First-principles data

* LaZr3 (Pmm2): LDA (remark: doubtful: it includes the strain energy of another functional's geometry) ΔE$_{f}$ 0.18 eV per atom
* AuSnZr$_{6}$ (Pm$\bar{3}$, #200): PBEsol (remark: without LO-TO splitting) highest Γ-point phonon frequency 254 cm⁻¹
* V (P6/mmm, #191): PBEsol resistivity–mean free path product in the basal plane 7.211 10⁻¹⁶ Ω m², bulk resistivity × MFP, c direction 3.831 10⁻¹⁶ Ω m²
* Ag$_{2}$BaPd (R$\bar{3}$m, #166): PET-MAD-S 1.6 (machine-learned potential) elastic stiffness constant C$_{44}$ 9.42 GPa, Poisson's ratio (Voigt–Reuss–Hill average) 0.335, polycrystalline longitudinal elastic wave velocity v$_{l}$ 3.175 km/s, v$_{t}$ (polycrystal) 1.582 km/s, Debye temperature derived from elastic moduli 179.1 K
* In$_{4}$SSeSn$_{2}$ (I$\bar{4}$, #82): r2SCAN highest phonon frequency at q = 0 for the cell used in the calculation 217.2 cm⁻¹, excess enthalpy over a mechanical mixture of I$\bar{4}$2d In$_{2}$SnSe and I$\bar{4}$2d In$_{2}$SnS 1.169 meV per atom
* Cu$_{2}$SeSnTe$_{3}$Zn (Cm, #8), (001) in-plane biaxial strain of +1%: HSEsol (remark: doubtful) calculated bandgap 0.54 eV
* CaO$_{2}$Sb$_{2}$Sc$_{2}$Sr (Pmm2, #25): r2SCAN crystal density 4.179 g cm⁻³, average nearest-neighbor distance ⟨d$_{NN}$⟩ 2.385 angstrom, cell parameter a 4.228 angstrom, unit-cell parameter b 6.393 angstrom, lattice parameter c 7.249 angstrom, mean bond length between the Sb site and its 2 nearest neighbours 3.077 angstrom
* Al$_{5}$PtRu$_{4}$ (P4/mmm, #123), in the Co$_{4}$PtAl$_{5}$ lattice: MACE-MPA-0 (machine-learned potential) (remark: without LO-TO splitting) highest Γ-point phonon frequency 445 cm⁻¹
* Na$_{2}$O$_{4}$RbSb (I$\bar{4}$2m, #121), (001) in-plane biaxial strain of +3%, no out-of-plane cell relaxation: PBEsol static dielectric constant ε$_{0}$ 7.8
* AsSb$_{3}$Si$_{2}$Zn$_{2}$ (C2, #5): r2SCAN (remark: doubtful) static dielectric constant ε$_{0}$ 14.9
* Cu$_{7}$P (Fm$\bar{3}$m, #225): PBEsol atomic volume 11.4 A^3/atom
* La$_{2}$P$_{2}$PtRh (P$\bar{6}$m2, #187): rMS-RPBEl DOS near E$_{F}$ (about ±0.2 eV) 0.326 states/eV per atom
* CN$_{3}$NbTi$_{3}$ (Pmm2, #25), in the Ti$_{3}$VCN$_{3}$ lattice: r2SCAN DOS near E$_{F}$ (about ±0.2 eV) 0.351 states/eV per atom
* β-B$_{2}$Mo (R$\bar{3}$m, #166), at a pressure of 10 GPa: r2SCAN (remark: without LO-TO splitting) highest Γ-point phonon frequency 958 cm⁻¹
* S$_{2}$Se$_{2}$SnTi (Pm, #6): TM DOS near E$_{F}$ (about ±0.2 eV) 0.214 states/eV per atom
* TiCu2Zn (Fm-3m): PBEsol atomic volume 12.9 A^3/atom
* AsBeCs$_{2}$PRb$_{2}$ (R3m, #160), (0001) in-plane biaxial strain of +0.75%: r2SCAN+D3(BJ)-ATM static dielectric constant ε$_{0}$ 8.3
* Al$_{2}$AuNb (P4/mmm, #123), (100) in-plane biaxial strain of +2%: HSE06 (remark: without LO-TO splitting) highest Γ-point phonon frequency 321 cm⁻¹
* Cl$_{2}$FHSr$_{2}$ (P$\bar{4}$m2, #115): AFQMC atomisation energy per atom 4.269 eV per atom
* AsGaPTl (R3m, #160): PBEsol+D3(BJ) DOS near E$_{F}$ (about ±0.2 eV) 0.038 states/eV per atom
* S$_{3}$SeW$_{2}$ (Pm, #6): vdW-DF-C09 atomic volume 18.2 A^3/atom
* WCuNi2 (I-4m2): r2SCAN DOS near E$_{F}$ (about ±0.2 eV) 0.850 states/eV per atom, mean Fermi speed 2.316 10⁵ m/s
* LiAlTe2O8 (C2/m): r2SCAN+D3(BJ) calculated bandgap 2.04 eV
* GeSn (P$\bar{3}$m1, #164), at a pressure of 4 GPa: vdW-DF3-opt1 (remark: without LO-TO splitting) highest Γ-point phonon frequency 251 cm⁻¹